Calculated properties

According to r2SCAN+U, TlMoF4 (No. 109) has a formation energy of -2.4 eV/atom.
At the r2SCAN+U level, MnNb2O7 (C2/c) shows a computed energy band gap of 0.8 eV.
According to GGA-PBE, ZrB2C2 (No. 55) has a cell volume per atom of 9 Å³/atom.
At the r²SCAN level, MnAs2 (No. 205) shows an energy lowering from the most stable collinear to a non-collinear spin structure of 0.0 meV per magnetic atom, a non-collinear energy gain ΔE at fixed cell and atomic positions of 0.0 meV per magnetic atom, a noncoplanar stabilization energy relative to the most stable coplanar or collinear spin configuration of 0.0 meV per magnetic atom, an energy gain of the lowest magnetic state found (collinear or noncollinear) over the trial's own order of 0.0 meV per magnetic atom, a net magnetization per magnetic atom after relaxation of the spin directions of 3.01 μ_B and a magnetization allowing for noncollinear spins of 0.63 T.
According to r²SCAN, Ta6W2Ir (No. 148) has a compression modulus of 246 GPa.
According to r²SCAN, Sb2SeS2 (No. 4) has a theoretical density of 4.17 g cm⁻³, an E_compound − E_competing phases of 27 meV atom⁻¹ and a crystal binding energy relative to isolated atoms of 2.98 eV/atom.
According to r²SCAN, LaAcN3 (No. 199) has a magnetic moment per atom of 0.0 μ_B/atom.
According to r2SCAN+rVV10, CsSr2GdTe4 (No. 139) has a cell volume per atom of 38 Å³/atom.
According to r²SCAN, Y4O4S3 (No. 38) has a compression modulus of 102 GPa.
According to r2SCAN fit to orders, Mn2S6O21 (R3) (transition: Curie) has a mean-field Curie temperature from energy mapping of 39 K, a Curie-Weiss temperature from energy mapping of 35 K, a magnon band width W_mag (fit to spin configurations) of 11 meV and a spin-wave stiffness D from energy mapping of 30 meV Å².
At the r2SCAN+U+rVV10 level, KCrBr3 (No. 9) shows a computed energy band gap of 1.0 eV.
According to r²SCAN, NbMnP (P-62m) has a formation energy of -0.8 eV/atom.